Q: What does HSE06 on r2SCAN geometries give for Sn substituting for N at the I1 intrinsic stacking fault on (0001) in InN (P6_3mc, hexagonal) (net charge -1 e) (remark: not checked against measurements)?
A: The segregation energy (on the site nearest the fault plane, negative if bound, from the side of the polar fault on which the guest's energy is lower) is -0.117 eV.

Task: estimate the GGA-PBEsol result for Cu-vacancy-assisted migration of Cu-site Ta in Cu (path: the lowest for long-range travel) (remark: a rival form or path lies close; this method missed its lab check).
Answer: migration volume (positive if pressure raises the barrier) -0.4 Å³, slope of the migration barrier with tensile biaxial strain in the (111) plane (minimum over orientations) -34 meV/%, slope of the migration barrier with tensile biaxial strain in the (111) plane (maximum over orientations) 44 meV/%, slope of the migration barrier with tensile strain under uniaxial stress along [100] (minimum over orientations) -73 meV/% and slope of the migration barrier with tensile strain under uniaxial stress along [100] (maximum over orientations) 37 meV/%